[RPBE] Σ33 [11̄0](441) symmetrical tilt grain boundary in face-centered cubic gold (remark: the same calculation in r2SCAN missed its lab check): excess energy of the grain boundary per unit area = 0.301 J m⁻²
[RPBE] (101̄5) twin plane in WC-type WC (remark: not checked against measurements; a lower structure may exist): excess energy of the grain boundary per unit area = 3.094 J m⁻²
[DFT (PBEsol)] Σ15 (5-12)[11-2] symmetric tilt grain boundary in bcc Mo (remark: the same calculation in r2SCAN missed its lab check): excess energy of the grain boundary per unit area = 2.108 J m⁻²
[RPBE] Σ43 (335)[1-10] symmetric tilt grain boundary in CsCl-type RuAl (remark: not checked against measurements; may depend on the cell's size): excess energy of the grain boundary per unit area = 1.251 J m⁻²
[RPBE] Σ17 [11̄0](334) STGB of an fcc iridium bicrystal (remark: the same calculation in r2SCAN missed its lab check): excess energy of the grain boundary per unit area = 1.298 J m⁻²
[hybrid DFT (HSE06)] Σ5 (001) twist grain boundary in diamond-cubic Ge (remark: not checked against measurements): excess energy of the grain boundary per unit area = 0.717 J m⁻²
[DFT (PBEsol)] (113)[11̄0] STGB in C11b MoSi₂ (remark: not checked against measurements): excess energy of the grain boundary per unit area = 2.167 J m⁻²
[DFT (r2SCAN)] the Σ53 (6-41)[11-2] symmetric tilt grain boundary in rock-salt TiN (remark: not checked against measurements): excess energy of the grain boundary per unit area = 2.409 J m⁻², interfacial excess volume per unit area = 0.52 Å
[DFT (PBEsol)] Σ3 [11̄0]((557̄)/(1̄1̄3)) asymmetric tilt GB of fcc Ag (remark: the same calculation in r2SCAN missed its lab check; may depend on the cell's size): excess energy of the grain boundary per unit area = 0.449 J m⁻²
[DFT (r2SCAN)] Σ5 (210)[001] symmetric tilt grain boundary in diamond-cubic Si (remark: not checked against measurements): excess energy of the grain boundary per unit area = 0.424 J m⁻², interfacial excess volume per unit area = 0.03 Å
[RPBE] the asymmetric 43.2° grain boundary (5 -8 4)/(-10 -2 1) (Σ35) in CsCl-type IrAl (remark: not checked against measurements): excess energy of the grain boundary per unit area = 1.37 J m⁻²
[DFT (r2SCAN)] the Σ13 (320)[001] symmetric tilt grain boundary in CsCl-type RhAl (remark: not checked against measurements): excess energy of the grain boundary per unit area = 1.682 J m⁻², excess volume per unit interface area = 0.47 Å
[RPBE] asymmetric 22.6° grain boundary (13 -11 3)/(7 13 -9) (Σ13) in L12 Al3Sc (remark: not checked against measurements): excess energy of the grain boundary per unit area = 0.87 J m⁻²
[DFT (r2SCAN)] (501)[010] symmetric tilt grain boundary in θ-CuAl2 (remark: not checked against measurements): excess energy of the grain boundary per unit area = 0.432 J m⁻², interfacial excess volume per unit area = -0.05 Å
[DFT (r2SCAN)] the (-111) twin boundary in β-Ga2O3 (remark: not checked against measurements): excess energy of the grain boundary per unit area = 1.125 J m⁻², interfacial excess volume per unit area = 0.66 Å
[RPBE] the (21-33) twin boundary in hcp Ru (remark: the same calculation in r2SCAN missed its lab check): excess energy of the grain boundary per unit area = 1.749 J m⁻²
[DFT (PBEsol)] (131) twin interface in TiSi₂ (C54 structure), lattice parameters labelled so that a < b < c (remark: not checked against measurements): excess energy of the grain boundary per unit area = 0.560 J m⁻²
[DFT (r2SCAN)] Σ5 (001) twist grain boundary in fcc Rh (remark: this method missed its lab check): excess energy of the grain boundary per unit area = 1.203 J m⁻², excess volume per unit interface area = 0.25 Å
[DFT (r2SCAN)] (325̄2) twin grain boundary in WC-structure TaN (remark: not checked against measurements): excess energy of the grain boundary per unit area = 2.850 J m⁻², interfacial excess volume per unit area = 0.41 Å
[hybrid DFT (HSE06)] (301)/[010] symmetric tilt GB of rutile SnO₂ (remark: not checked against measurements): excess energy of the grain boundary per unit area = 0.358 J m⁻²
[DFT (r2SCAN)] symmetric tilt grain boundary in hcp Zr with tilt axis [11̄00] and grain boundary plane (112̄2) (remark: this method missed its lab check; a lower structure may exist): excess energy of the grain boundary per unit area = 0.196 J m⁻², excess volume per unit interface area = 0.06 Å
[RPBE] Σ21 coincidence site lattice (42̄1)[112̄] symmetric tilt boundary in face-centred cubic Cu (remark: the same calculation in r2SCAN missed its lab check): excess energy of the grain boundary per unit area = 0.710 J m⁻²
[DFT (PBEsol)] Σ11 (110) twist grain boundary in bcc W (remark: the same calculation in r2SCAN missed its lab check): excess energy of the grain boundary per unit area = 1.359 J m⁻²
[RPBE] [11̄00]-tilt (112̄4) symmetric grain boundary in hexagonal close-packed titanium (remark: the same calculation in r2SCAN missed its lab check; may depend on the cell's size; the boundary is a wide layer): excess energy of the grain boundary per unit area = 0.436 J m⁻²